DFT results

Calculations on interstitial W in rock-salt PbSe (atoms exchanged with reservoirs of the pure elements) with rev-vdW-DF2 with HSE06 band edges (remark: a lower state may be missing; not checked against measurements) yield a defect formation energy at mid-gap of 3.89 eV and an energetically most favorable charge state, Fermi level halfway between VBM and CBM of 4 e.

With ωB97M-V/SMD//B3LYP-D4 with no outer waters, we obtain for aqueous [Mn(C5H7O2)(H2O)4]²⁺ (octahedral, quintet, ligand bound by 2 carbonyl O; ligand, in any protonation state: acetylacetonate) a WBI(Mn–O), ligand carbonyl of 0.51, a Mn–Ow Wiberg bond index (min) of 0.16 and a maximum Mn–OH₂ Wiberg bond index of 0.28.

With harmonic transition-state theory on RPBE//rev-vdW-DF2, we obtain for the reaction SiH2I* → SiH2* + I* on Si-terminated ZrSi2(021) (axes c < a < b) (remark: a pose with a barely broken bond is lower) a log10(k1/s⁻¹), forward step, T = 200 °C of 8.8, a log10(k1/s⁻¹), forward step, T = 300 °C of 9.6 and a log10(k1/s⁻¹), forward step, T = 400 °C of 10.2.

With harmonic transition-state theory on RPBE//rev-vdW-DF2, we obtain for cleavage of Si2H6* to 2 SiH3* on Si-terminated NbSi2(10-12) at 3.9 N(CH3)2 nm⁻² precoverage (supercell area of 1.53 nm²) (remark: the layer rearranges into a higher form than its reference, and a lower one may exist; an adsorbed state may be short-lived; an earlier saddle may be higher; the reactant is unbound in this method, so this means little) a log10(k1/s⁻¹), forward step, T = 200 °C of 6.9, a log10(k1/s⁻¹), forward step, T = 300 °C of 7.7 and a log10(k1/s⁻¹), forward step, T = 400 °C of 8.3.

With r2SCAN+rVV10, we obtain for a surface O atom (bonded to 3 Al; accepting an H bond from O; 2.3 Å below the adsorbate-free surface's top heavy atom) beside intact adsorbed EtOH on OH-terminated α-Al2O3(0001) with terminal and bridging OH densities of 5.1 and 5.1 nm⁻², respectively (adsorption density 0.73 nm⁻²) (remark: a bond of the surface opens) a shortest O–Al bond length of 1.77 Å, a distance from O to its farthest bonded Al neighbor of 1.91 Å and a H-to-acceptor distance in the hydrogen bond received from oxygen of 1.60 Å.

With rev-vdW-DF2//r2SCAN+rVV10, we obtain for hexagonal 4H-SiC(11-20), initially bare, with F adsorbed at 22.4 per nm² (1.07 nm² supercell) (remark: a rebuilt layer, which a real surface needn't reach; r2SCAN+rVV10 missed its lab check on level shifts) a vacuum-level shift ΔE_vac from the unmodified surface, with the slab-interior potential as reference of 1.50 eV.

With HSE06 on r2SCAN geometries, we obtain for an O atom (bonded to 1 In, 1 Ga and 1 Zn; 3.91 Å from the defect) at an O vacancy holding one H (charge -1; as H on metal; the missing O was bonded to 2 Ga and 2 Zn; nearest metals Ga at 1.6 Å, Zn at 1.7 Å, Zn at 2.0 Å, Ga at 2.5 Å and Zn at 3.4 Å) in amorphous InGaZnO4 (cooled at 3 K/ps) (remark: such values missed their lab check; a learned potential made the glass; it may ionize in a larger cell; metals trap two of the electrons, and in HSE06 such forms are almost never as stable as charge +1) a ¹⁷O NMR quadrupolar coupling parameter C_Q of 5.11 MHz.

With PBEsol, we obtain for the band of the bend of OH bonded to Si (the lower in wavenumber of 2 such; one mode per cell) at the reacting site after the step Zn-O-H* + Hf(NMe2)4 → Zn-O-Hf(NMe2)3* + HNMe2 (earlier: ZnMe2 binds at O-H and loses Me as CH4, then H2O replaces the grafted group's Me with OH, releasing CH4) on low-cristobalite SiO2(101) (single-silanol coverage: 4.9 nm⁻²) (1.6 nm² surface cell) (remark: not checked against measurements; the product may have lower forms) an IR intensity per cell with the field normal to the surface of 6.3 km/mol.